Calculated properties

Task: estimate the r2SCAN result for MgPt5As [P4/mmm].
Answer: density of states within about 0.4 eV of the Fermi level 0.409 states/eV per atom

Q: What does HSE06 give for S-site C (4-fold site) in Nb3S4 [P63/m] (12.5% C substitution)?
A: The density of states within about 0.4 eV of the Fermi level is 0.245 states/eV per atom.

Q: What does r²SCAN+SOC give for TaW7 [Pm-3] (remark: doubtful)?
A: The density of states within about 0.4 eV of the Fermi level is 0.464 states/eV per atom.

Q: What does HISS give for a neutral Au vacancy (11-fold site) in Au7Ag2In2 [C2/m] (supercell of 33 atoms)?
A: The density of states within about 0.4 eV of the Fermi level is 0.254 states/eV per atom.

Q: What does rMS-RPBEl give for MnFePd3Ni3 [P4mm]?
A: The density of states within about 0.4 eV of the Fermi level is 0.572 states/eV per atom, the spin polarisation near the Fermi level is -37.18 % and the largest spin moment on one atom is 3.895 μB.

Task: estimate the HSE03 result for La8As5P [I-4].
Answer: density of states within about 0.4 eV of the Fermi level 0.778 states/eV per atom

Q: What does r2SCAN give for Mo-site Zn in δ1-molybdenum mononitride (3.7% Zn substitution)?
A: The density of states within about 0.4 eV of the Fermi level is 0.522 states/eV per atom.

Q: What does HSE06 give for W-site Bi in ω-tungsten diboride (25% Bi substitution)?
A: The density of states within about 0.4 eV of the Fermi level is 0.201 states/eV per atom.